Computed values

compound; space group; case; functional; remark; defect formation enthalpy ΔH_f [eV]
titanium trichloride; #15; V_Cl⁰ center (site 1 of 3), 32-atom cell, Ti-rich; SevenNet-l3i5+D3(BJ) (machine-learned potential); -; 0.74
Pt₇Sb; #225; V_Pt⁰ center (next to 10 Pt and 2 Sb), 32-atom cell, Pt-rich; GGA-PBEsol; -; 0.55
AsIn₄P₂Sb; #8; P_Sb⁰ center (site 2 of 2), 32-atom cell, from the pure elements; HSE06; doubtful: it includes the strain energy of another functional's geometry; -0.27
NaBiHf2O6; R3; neutral Na-on-Hf antisite (site 2 of 2), 40-atom cell, from the pure elements; SevenNet-l3i5 (machine-learned potential); -; 9.83
AgPtRu₂; #8; Pt_Ag⁰ center, 36-atom cell, from the pure elements; HSE06; doubtful: it includes the strain energy of another functional's geometry; -0.35
Ag₅MgSc₄; #123; V_Ag⁰ center (site 3 of 3), 40-atom cell, from the pure elements; MACE-MPA-0 (machine-learned potential); -; 1.48
Mn2Fe3Ni5; P2/m; neutral Fe vacancy (next to 3 Fe, 1 Mn and 8 Ni), 30-atom cell, from the pure elements; SOGGA11; doubtful: it includes the strain energy of another functional's geometry; 0.31
FeLa₂LiO₆; #148; Oᵢ⁰ center, 40-atom cell, from the pure elements; vdW-DF2; "not the ground state; doubtful: it includes the strain energy of another functional's geometry"; 2.49